{"formula": "SnGe5Si8", "sg": "Cm", "case": "neutral Ge-site vacancy (next to 3 Si and 1 Sn), 42-atom simulation cell, with respect to the elemental phases", "xc": "PET-OMat-S (machine-learned potential)", "defect formation energy [eV]": 1.78}
{"formula": "HfNb2WN2", "sg": "P4mm", "case": "neutral Hf-site vacancy, 24-atom simulation cell, with respect to the elemental phases", "xc": "PET-OMAD-S (machine-learned potential)", "defect formation energy [eV]": 3.87}